Simulation summary

| compound | symmetry | system | functional | remark | result | observed |
|---|---|---|---|---|---|---|
| cubic elemental rhodium | Fm3̄m | unsupported (111) film with a thickness of 0.22 nm, made, 1-atomic-layer slab | RPBE on rescaled r2SCAN geometries | this method missed its lab check on elements' work functions | work function Φ 5.37 eV | - |
| amorphous SiO2 with 4.1 OH per nm² | - | tetrakis(dimethylamido)hafnium adsorbed on a full inhibitor layer of tris(dimethylamino)(methyl)silane (bound by SiMe(NMe2)3 + H* → SiC5H15N2* + C2H7N; 1.4 per nm²), less one molecule per cell,, 1.45 nm² cell | HSE06-D3(BJ)//r2SCAN+rVV10 | not checked against measurements; one patch of a glass that a learned potential made; the slab has a lower form | energy of molecular adsorption, with negative values meaning bound -1.33 eV | - |
| layered hexagonal phase of Al₀.₇₅Sc₀.₂₅N with an yttrium cation fraction of 16.7%, constrained to stay flat | - | Al₂₈Sc₁₂Y₈N₄₈ SQS supercell, one configuration, coherent with wurtzite (0001) at +3% biaxial strain | r2SCAN | not checked against measurements | relative energy with respect to the wurtzite film 109.8 meV per formula unit | - |
| clean Cu(111) | - | C atom (in C4H13AlN; bonded to 3 H and C) of reacted AlH3(NEtMe2) (split into C4H13AlN (on Cu) and H (on Cu)), surface coverage 1.14 nm⁻² | r2SCAN on r2SCAN+rVV10 geometries | other products may be lower; the hole is probably overscreened in this small cell | Bader atomic charge q(C) in the core-hole final state, hole charge counted -1.14 e; Bader electrons gained by the adsorbate upon core-hole creation (overestimates the charge transfer) 0.46 | - |
| tetragonal moly disilicide | I4/mmm | unsupported (110) film with a thickness of 0.68 nm, made, 3 atomic layers thick, [11̄1̄] transport at 300 K, states projected onto atom-centered spheres | r2SCAN | - | proportion of the total ballistic conductance G_bal on the Mo and Si atoms of plane 1 from the top 45.6 %; proportion of the total ballistic conductance G_bal on the Mo and Si atoms of plane 2 from the top 8.9 %; proportion of the total ballistic conductance G_bal on the Mo and Si atoms of plane 3 from the top 45.5 % | - |
| rhombohedral IGZO | R3m | Gd substituting for Zn, atoms exchanged with reservoirs of the pure elements | rev-vdW-DF2 with HSE06 band edges | the guest's 4f shell is frozen; not checked against measurements | formation energy with the Fermi level at midgap -4.75 eV; favoured charge state with the Fermi energy at the middle of the band gap 1 e | - |
| Si₂₂C₂₂O₃₃H₆₆ model of organosilicate glass (SiCOH) with a methyl-to-silicon ratio of 1 | - | one CH4 molecule, at the transition state in the bottleneck of one cell, centered 1.76 Å from the nearest atom of the unperturbed glass, shortest contact H···H 2.08 Å | r2SCAN+rVV10 | the glass is a bond-switching model; the gas only turns or shifts at the saddle; a lower path may be missing; the top is approximate, as no saddle converged | harmonic wavenumber ν̃ of the 7th highest guest mode in a rigid glass matrix 1340 cm^-1; harmonic wavenumber ν̃ of the 8th highest guest mode in a rigid glass matrix 1320 cm^-1; harmonic wavenumber ν̃ of the 9th highest guest mode in a rigid glass matrix 1310 cm^-1; harmonic wavenumber ν̃ of the 10th highest guest mode in a rigid glass matrix 370 cm^-1; harmonic wavenumber ν̃ of the 11th highest guest mode in a rigid glass matrix 320 cm^-1; harmonic wavenumber ν̃ of the 12th highest guest mode in a rigid glass matrix 230 cm^-1 | - |
| gas-phase DEA pathway of W(CO)₃(N₂) with W(CO)₃⁻ as the ionic fragment and N₂ as the neutral fragment | - | - | PBE0-D3(BJ)//ωB97X-D3(BJ) | not checked against measurements | E_th (thermochemical, 0 K) -0.69 eV | - |
| zinc-blende GeSi | F-43m | Sb on Si's site, ordered model, charge +1, no free-carrier scattering | PBEsol (partly with r2SCAN force constants) + T-matrix and Boltzmann transport | the same calculation in r2SCAN missed its lab check on dopants that give free carriers; the real, disordered material conducts heat much less well | defect density threshold for 10% suppression of κ_ph at room temperature 2.8e+18 cm^-3; defect density threshold for 50% suppression of κ_ph at room temperature 7.2e+19 cm^-3 | - |
| trigonal tantalum heminitride | P3̄1m | F bound to the N vacancy, lowest in energy of the symmetry-distinct N sites | r2SCAN | not checked against measurements; includes the vacancy's move to another kind of site | base-10 logarithm of the number of vacancies per host atom needed to bind half of the fluorine atoms at 100 °C -12.8; base-10 logarithm of the number of vacancies per host atom needed to bind half of the fluorine atoms at 400 °C -7.4; base-10 logarithm of the number of vacancies per host atom needed to bind half of the fluorine atoms at 800 °C -4.9 | - |
| vitreous Al₂SiO₅ | - | one H2 molecule | rev-vdW-DF2 on r2SCAN+rVV10 geometries | not checked against measurements; a learned potential made the glass; in some cells counted from a lower form of the glass | median migration energy E_m of 5 model cells (deepest site to the peak of the lowest-barrier path across the glass) 1.25 eV | - |
| Ru(PF₃)₃* on Al-terminated RuAl(100) | - | - | rev-vdW-DF2 | this method missed its lab check; some starts fell apart, so it may be short-lived | formation energy relative to Ru(s), HF(g), PH₃(g) and H₂(g) -8.51 eV | - |
| pristine W(110) against a β-Si₃N₄(0001) surface carrying 6.0 OH and 6.0 NH groups per nm² | - | initial uptake of tetrakis(dimethylamido)hafnium after the inhibitor 3-hexyne (100 Pa; a layer with a one-molecule gap in each cell wherever it stays), precursor gas at 10 Pa | transition-state theory on optB88-vdW//r2SCAN+rVV10 (no better than guessing on published processes) | r2SCAN+rVV10 missed its lab check on sticking probabilities; first steps on ideal surfaces, not a film's selectivity; the slab has a lower form; this approach missed its lab check on selectivity; uptake on W(110) is rough | orders of magnitude in uptake-rate ratio, W(110) over hydroxylated Si₃N₄, at 150 °C -7.8; orders of magnitude in uptake-rate ratio, W(110) over hydroxylated Si₃N₄, at 250 °C -8.4; orders of magnitude in uptake-rate ratio, W(110) over hydroxylated Si₃N₄, at 350 °C -8.7 | - |
| the reaction CH2OH* → CH2* + OH* on Mo/N-terminated β-Mo2N(001) | - | - | harmonic transition-state theory on RPBE//rev-vdW-DF2 | the program warned about an electronic state | lg(k_fwd/s⁻¹) at 200 °C 7.5; lg(k_fwd/s⁻¹) at 300 °C 8.5; lg(k_fwd/s⁻¹) at 400 °C 9.2 | - |
| gallium mononitride | - | vacancy–As complex (v_{Ga}–As_{N}), μ_tot(q = -2) = 1 μB, μ_tot(q = -3) = 0 μB | HSE06 | such barriers missed their lab check, and real ones can be far lower | classical thermal barrier for electron capture from the 1D configuration-coordinate model, starting charge state -2 0.04 eV; Marcus barrier for electron capture in charge state -2 0.04 eV | - |
| cubic Li₃Pb | Fm3̄m | - | PBEsol | - | unit-cell edge length a 6.618 Å | a = 6.687 Å (β-Li3Bi type, X-ray diffraction) |